formula	system	method	remark	result
oxygen vacancy near the a-HfO₂/a-InGaZnO₄ interface	d = 6.5 Å from interface 2 into a-InGaZnO₄, first shell 1 Ga / 1 In / 1 Zn	HISS	one site in one model; a nearby site is lower; a lower state of another sort isn't counted; a lower structure may be missing; the same calculation in HSE06 missed its lab check	effective correlation energy U (negative for negative-U behavior), charge state +1 -1.12 eV
nitrogen incorporated in place of oxygen in an amorphous In-Zn-O network (In-to-Zn ratio of 1 to 5)	O site, d(O–Zn) = 1.96, 1.98, 2.00 Å and d(O–In) = 2.23 Å in the defect-free cell	DD-PBE0	a learned potential made the glass; not checked against measurements, and a related check on crystals missed; a single hole may be bound too weakly; one site in one model	effective electron–electron correlation energy U 0.36 eV
O_i near the a-SiO₂/a-InGaZnO₄ interface	in the amorphous InGaZnO₄ layer, 6.2 Å away from interface 2, +2 state bound to 1 In + 1 O + 1 Zn, -2 state to 2 Ga + 1 In + 1 Zn	hybrid DFT (HSE06)	one site in one model; the defect moves or rebonds away from this site; this method missed its lab check	effective correlation energy U (negative for negative-U behavior), charge state 0 1.32 eV
N on O's site in amorphous In-Ga-Zn oxide (In:Ga:Zn = 2:1:2)	at an O site originally bonded to Ga at 1.90 Å, Zn at 2.05 Å, Zn at 2.05 Å, Zn at 2.05 Å	HSE06 (relaxed in HSE06)	a learned potential made the glass; not checked against measurements, and a related check on crystals missed; one site in one model	effective electron–electron correlation energy U -1.03 eV